## orthorhombic Ba3SeTe2 (Immm, No. 71)
r2SCAN+D3(BJ) results
ε∞ (isotropic average): 5.153
directionally averaged long-wavelength refractive index: 2.270

## Ta4SnC2P (P-6m2)
MS-B86bl results
DOS within ~0.2 eV of EF: 0.388 states/eV per atom

## Ag2ZnIn (I-4m2)
MACE-MPA-0 (machine-learned potential) results
K0: 66 GPa

## tetragonal Cu2Zr8InMg (I4/mmm, No. 139)
r2SCAN-L results
V/N: 21.0 Å³ per atom

## Ti2Fe (Cmcm)
GGA-PBEsol results
V/N: 13.7 Å³ per atom

## rhombohedral BiFrBr6 (R-3, No. 148)
HSE results
calculated band gap: 1.21 eV

## MgGaAlSeSTe2 (P1), +0.5% biaxial strain in the (010) plane
GGA-PBEsol results
lowest zone-center optical phonon frequency (negative if imaginary): 63.65 cm⁻¹
ε∞ (isotropic average): 7.093
directionally averaged long-wavelength refractive index: 2.663

## tetragonal AlRu3Mo4 (P4/mmm, No. 123)
GGA-PBEsol results
V/N: 14.5 Å³ per atom